Calculated properties

GaPt₃ (201) surface in P4/mbm, No. 127 / r2SCAN meta-GGA / surface energy: 1.78 J m-2